r2SCAN+rVV10 run on I4_1/amd HfSiO4(101) with a F-43m ScPtSb(110) overlayer finished: separation work = 1.35 J/m², shortest interatomic distance across the interface = 2.11 angstrom, interfacial dipole energy = 1.58 eV
r2SCAN+rVV10 run on F-43m AlP(110) on P-4m2 AlInP2(112) [zincblende (110)] finished: separation work = 2.12 J/m², shortest interatomic distance across the interface = 2.37 angstrom, interfacial dipole energy = 0.101 eV
r2SCAN+rVV10 run on V(110)/Ti-ended 312 MAX-structured Ti3AlC2(0001) stack finished: film–substrate separation = 2.42 angstrom
r2SCAN+rVV10 with HSE06 band edges run on film of P2_13 CoSi(110) on P4/nmm BaZrN2(001), lattice match 2 (remark: this method failed a lab check: a barrier's change between two metals on one substrate) finished: electron injection barrier = 0.220 eV, hole injection barrier = 1.76 eV
r2SCAN+rVV10 run on P3_221 SiO2(10-10) with a 4H SiC(11-20) overlayer finished: shortest interatomic distance across the interface = 1.65 angstrom
r2SCAN+rVV10 run on C2/m In2Si2O7(110) with a Pm-3m NbRh3(111) overlayer finished: shortest interatomic distance across the interface = 1.99 angstrom, interfacial dipole energy = 0.102 eV
r2SCAN+rVV10 run on P4_2/mnm SnO2(100) with a P-3m1 Cs2PtC2(10-10) overlayer finished: separation work = 0.550 J/m², shortest interatomic distance across the interface = 2.94 angstrom, interfacial dipole energy = -3.55 eV
r2SCAN+rVV10 run on R3m BaTiO3(11-20) with an Immm Nb3B4(001) overlayer (remark: this method failed a lab check: work of separation) finished: separation work = 2.24 J/m²
r2SCAN+rVV10 with HSE06 band edges run on Fm-3m Rb2PbCl6(110)/F-43m GaAs(110) stack finished: VBO (film relative to the substrate) = -2.35 eV, CBO (film relative to the substrate) = -1.38 eV
r2SCAN+rVV10 run on P-3m1 Ag2F(10-10) on P-4m2 InGaP2(100) [zincblende (110)] (remark: this method failed a lab check: work of separation) finished: separation work = 1.59 J/m²
r2SCAN+rVV10 with HSE06 band edges run on monolayer GaTe on HfSiS (remark: this method failed a lab check: a barrier's change between two contacts, against spectra) finished: electron injection barrier = 1.11 eV, hole injection barrier = 1.01 eV
r2SCAN+rVV10 with HSE06 band edges run on Pnma YCuS2(100)/P2_1/c TaON(111) stack finished: VBO (film relative to the substrate) = 1.61 eV, CBO (film relative to the substrate) = 1.18 eV
r2SCAN+rVV10 run on P-43m Cu3TaTe4(110) with an I4_1/amd Sn(100) overlayer finished: shortest interatomic distance across the interface = 2.60 angstrom, interfacial dipole energy = -0.0212 eV
r2SCAN+rVV10 with HSE06 band edges run on R-3m CdCN2(01-12)/Fm-3m BaF2(110) stack finished: VBO (film relative to the substrate) = 3.42 eV, CBO (film relative to the substrate) = -1.82 eV
r2SCAN+rVV10 with HSE06 band edges run on Fm-3m PbSe(100) on C2/c Li3TaO4(001) finished: VBO (film relative to the substrate) = 3.00 eV, CBO (film relative to the substrate) = -2.85 eV
r2SCAN+rVV10 with HSE06 band edges run on R-3m KTbS2(10-14) on F-43m BAs(110) (remark: 4f levels left out) finished: VBO (film relative to the substrate) = -0.726 eV, CBO (film relative to the substrate) = 0.660 eV